With r2SCAN+rVV10, we obtain for RbTl3U2Se6 (C2/m) a maximum spin moment within an atomic sphere of 1.97 Bohr magnetons. With DFT (r2SCAN), we obtain for monoclinic Cs₂HgZn₃F₁₂ (No. 12) a maximum spin moment within an atomic sphere of 0.31 Bohr magnetons. Calculations on monoclinic nickel(II) pyrovanadate (Ni₂V₂O₇) (No. 12) with r2SCAN+U yield a maximum spin moment within an atomic sphere of 1.70 Bohr magnetons. With r2SCAN+rVV10, we obtain for CdMnIn4Se8 (P-4) a maximum spin moment within an atomic sphere of 4.29 Bohr magnetons. With DFT (r2SCAN), we obtain for Rh2MnGa (P4/mmm) a maximum spin moment within an atomic sphere of 3.90 Bohr magnetons. Calculations on monoclinic MnV₃O₉ (No. 15) with r2SCAN+U yield a maximum spin moment within an atomic sphere of 3.29 Bohr magnetons and an energy of the most stable non-altermagnetic spin configuration with respect to the most stable altermagnetic one of -8.6 meV per magnetic atom. With DFT (r2SCAN), we obtain for Sc2Mn3 (Cmce) a maximum spin moment within an atomic sphere of 3.25 Bohr magnetons and an energy of the most stable non-altermagnetic spin configuration with respect to the most stable altermagnetic one of -138 meV per magnetic atom. Calculations on orthorhombic bismuth iron oxide with r2SCAN+U yield a maximum spin moment within an atomic sphere of 3.95 Bohr magnetons, a mean spin splitting ⟨ΔEs⟩ of the filled bands (topmost 1 eV) of 0.032 eV, an average spin splitting in the lowest 1 eV of unoccupied states of 0.015 eV and an energy of the most stable non-altermagnetic spin configuration with respect to the most stable altermagnetic one of 27 meV per magnetic atom. Measurements on BiFeO3 (perovskite, R3c) find an ordered moment of 3.7 μB (for Fe, neutron diffraction). Calculations on orthorhombic Sc₂FeIrGa₄ (No. 38) with DFT (r2SCAN) yield a maximum spin moment within an atomic sphere of 2.54 Bohr magnetons. With DFT (r2SCAN), we obtain for NaIrF5 (C2/c) a maximum spin moment within an atomic sphere of 0.49 Bohr magnetons, a mean spin splitting ⟨ΔEs⟩ of the filled bands (topmost 1 eV) of 0.016 eV, an average spin splitting in the lowest 1 eV of unoccupied states of 0.025 eV and an energy of the most stable non-altermagnetic spin configuration with respect to the most stable altermagnetic one of -0.2 meV per magnetic atom. Calculations on SrGdCuTeS2 (Cmcm) with r2SCAN+rVV10 yield a maximum spin moment within an atomic sphere of 6.97 Bohr magnetons and an energy of the most stable non-altermagnetic spin configuration with respect to the most stable altermagnetic one of -0.3 meV per magnetic atom. With r2SCAN+rVV10, we obtain for CsCuCm2S4 (Cmcm) a maximum spin moment within an atomic sphere of 6.65 Bohr magnetons and an energy of the most stable non-altermagnetic spin configuration with respect to the most stable altermagnetic one of -13 meV per magnetic atom.